| Crystal | Symmetry | Case | Method | Remark | Result |
|---|---|---|---|---|---|
| the reaction SiHN(CH3)2* → N(CH3)2* + SiH* on Co/Si-terminated CoSi2(110) | - | - | harmonic transition-state theory on rev-vdW-DF2 | this method missed its lab check on barriers | log10 of the forward rate constant in s⁻¹ (200 °C) 6.9; log10 of the forward rate constant in s⁻¹ (300 °C) 7.8; log10 of the forward rate constant in s⁻¹ (400 °C) 8.5; log10 of the backward rate constant in s⁻¹ (300 °C, per site at unit coverages) 3.1 |
| monoclinic Ga2O3 | - | magnesium–indium complex (Mg_Ga–In_Ga), charge +1, spin 1, on the Ga site with 6 O at a mean 2.00 Å and the Ga site with 6 O at a mean 2.00 Å, about C1 symmetry, nucleus: Ga with 4 O at 1.81 to 1.92 Å, 1.92 Å from the atom with the most spin | DD-PBE0 on HSE06 geometries | - | quadrupole coupling eQVzz/h of ⁶⁹Ga 33.1 MHz; net spin on the atom (in its Voronoi cell) -0.005 electrons |
| an O vacancy near the interface of amorphous ZrO2 on amorphous SiO2 | - | 5.7 Å into the amorphous ZrO2 from interface 2, at a site bonded to 3 Zr | HSE06 | one site in one model | net spin moment (charge state +2) 0.00 μB; shortest distance across the vacancy, Zr-Zr (charge state +2) 3.39 Å |
| indium gallium oxide (amorphous, 1 In per 1 Ga) | - | Ga atom (bonded to 5 O; 3.71 Å from the defect) at an O vacancy (charge +2; the missing O was bonded to 1 In and 2 Ga; nearest metals Ga at 1.9 Å, Ga at 2.1 Å, In at 2.4 Å, In at 3.4 Å and In at 3.6 Å) | r2SCAN | not checked against measurements; a learned potential made the glass; without the cell's charged background, about 0.2 eV higher per unit of positive charge; with the core hole its sign may differ | initial-state Ga 1s binding-energy shift (relative to its element's mean in the defect-free film) -0.13 eV; initial-state Ga 1s binding-energy shift (relative to the same atom without the defect) 0.10 eV |
| trigonal Ni2Al3 | P-3m1 | molybdenum diffusion by exchange with a vacancy, substitutional on the Al site, paired with V_Al | r2SCAN | - | Bader charge of Mo (in the lowest state) 0.51 e; magnetic moment of Mo (in the lowest state) 0 μB; relaxation volume (in the lowest state) -2.4 Å³; shortest Mo-Ni distance (in the lowest state) 2.39 Å; shortest Mo-Al distance (in the lowest state) 2.79 Å |
| aqueous cleavage of the Si-O bond of Si(OSiH3)3-OH (a cluster model of SiO2) by water (helped by acetic acid) | - | plus 3 explicit H2O, etchant conc. 1 M, proceeding associatively | ωB97M-V/SMD//B3LYP-D4 | this method missed its lab check | Gibbs energy of the reactant complex relative to the separated reactants (25 °C) 11.2 kJ/mol; Gibbs energy of the first transition state relative to the separated reactants (Si-O forms, 25 °C) 53.0 kJ/mol; Gibbs energy of the intermediate relative to the separated reactants (adduct, 25 °C) 51.1 kJ/mol; Gibbs energy of the second transition state relative to the separated reactants (Si-O breaks and 2 H transfers, 25 °C) 73.0 kJ/mol; Gibbs energy of the product complex relative to the separated reactants (25 °C) 18.0 kJ/mol |
| aqueous oxidation of the Si-H bond of Si-H at a corner of a ten-atom cage cut from silicon and capped with H, as on a (111) face (a cluster model of silicon) by H2O2 with F⁻ | - | extra explicit H2O: 3, etchant: 1 M and preassociated, oxidation: multistep | B3LYP-D4/C-PCM | this method missed its lab check | Gibbs energy rise at 25 °C (between the two points that set ωB97M-V's barrier) 121.8 kJ/mol |
| bare tetragonal SrTiO3(001), TiO2-ended | - | ordered monolayer of the carboxylic acid C11H5F17O2 (R-COOH → RCOO* + H*, R = 1H,1H,2H,2H-perfluorodecyl, H* on a surface anion), coverage 1.65 molecules nm⁻², 1 per surface cell | BEEF-vdW on rev-vdW-DF2 geometries | not checked against measurements | reaction energy per molecule (from the uncoated surface and the gas, negative if favourable) -2.66 eV |